DFT results

Task: estimate the RPBE on r2SCAN geometries result for Cr migration by the vacancy mechanism in HfC in Fm-3m (on Hf's site, paired with a vacancy of Hf, rich limits set by the pure elements or spontaneous vacancies, ignoring other compounds) (remark: the same calculation in r2SCAN missed its lab check; a lower path may be missing; diffusion in real samples may be far faster).
Answer: activation energy of diffusion with equilibrium vacancies (Hf-rich) 11.12 eV and activation energy of diffusion with equilibrium vacancies (C-rich) 10.00 eV

Q: What does harmonic transition-state theory on optB88-vdW//rev-vdW-DF2 give for the splitting of surface-bound CH3CH(CH3)OH into surface-bound CH3CH(CH3)O and one hydrogen adatom on ruthenium (0001) precovered with methylcyclopentadienyl at an areal density of 1.9 nm⁻² (slab cell with a surface area of 1.59 nm²) (remark: the same calculation in rev-vdW-DF2 missed its lab check on clean surfaces' barriers; any barrier to entering the layer is left out; may be too fast, as any rise to the separated fragments isn't counted)?
A: The log10 of the reaction probability per collision from the gas (300 °C, if the layer doesn't block it) is -0.4.